First-principles data

[DD-r2SCAN] monoclinic HfO2 (P21/c), F on O's site next to interstitial H, on the O site with 3 Hf neighbours at a mean 2.08 Å, net spin 1 μB at charge -1 and 0 μB at charge -2, in a metastable form at charge -2 (remark: one charge is never the lowest (negative U); the host also self-traps holes; such values missed their lab check): vertical emission energy for recombination of a valence band hole with the defect in charge state -2 = 5.41 eV
[HSE06 hybrid DFT] monoclinic gallium oxide, point defect C_i, spin-polarized, total moment 1 μB at charge state -1 and 0 μB at charge state -2 (remark: the host also self-traps holes; such energies were too low in their lab check): vertical emission energy for recombination of a valence band hole with the defect in charge state -2 = 2.58 eV
[DD-r2SCAN] beta-silicon nitride (P63/m, No. 176), point defect Ag_Si, spin-polarized, total moment 2 μB at charge state -1 and 1 μB at charge state -2 (remark: such values missed their lab check): vertical emission energy for radiative capture of an electron by the defect in charge state -1 = 3.93 eV, vertical optical ionization energy, electron to the conduction band, initial charge state -2 = 5.15 eV, vertical emission energy for recombination of a valence band hole with the defect in charge state -2 = 1.80 eV, vertical photoionization energy for hole emission from charge state -1 = 3.03 eV
[HISS] 4H-SiC (P63mc), Be on C's site, on the quasi-cubic site of C, net spin 0 μB at charge +2 and 1 μB at charge +1, in a metastable form at charge +1 (remark: it has rearranged away from the named sites; one charge is never the lowest (negative U); such values missed their lab check): vertical emission energy for radiative capture of an electron by the defect in charge state +2 = 1.38 eV, vertical optical ionization energy, electron to the conduction band, initial charge state +1 = 2.48 eV, vertical emission energy for recombination of a valence band hole with the defect in charge state +1 = 1.20 eV, vertical photoionization energy for hole emission from charge state +2 = 2.30 eV